Compound & Symmetry & Case & Theory & Remark & Result \\
\hline
Al1 As4 B3 & R3m & (11$\bar{2}$0) surface, 7.0 Å thick film & HSE06 & doubtful: this k-mesh is coarse for a metal & electron affinity 4.35 eV \\
Sc8TeS3 & I4mm & - & r2SCAN & - & formation energy -1.19 eV/atom \\
Ba1 Bi2 Zn2 & P$\bar{3}$m1 & In dopant on a Zn site ($\mathrm{In_{Zn}}$), site fraction 1/12 & r2SCAN & - & density of states within about 0.4 eV of the Fermi level 0.152 states/eV per atom \\
B20 CoSi & P213 & - & sX-LDA & - & calculated gap between filled and empty levels 0.000 eV \\
Cu4 Pd3 & R$\bar{3}$ & Ag dopant on a Cu site ($\mathrm{Ag_{Cu}}$) (next to 8 Cu), site fraction 1/16 & rSCAN & doubtful: it includes the strain energy of another functional's geometry & substitution energy 0.07 eV \\
Rb2Mn3Se4 & Ibam & - & PBEsol & not the ground state & largest spin moment on one atom 4.323 μB \\
Hf1 S2 Sn1 Te2 & Imma & neutral Sn-on-Te antisite defect ($\mathrm{Sn_{Te}}$), vs. pure elements, 24 atoms/cell & PBEsol & - & formation energy 0.67 eV \\
Ag12 Cu2 Zn1 & Immm & - & r2SCAN & - & formation energy 0.04 eV/atom \\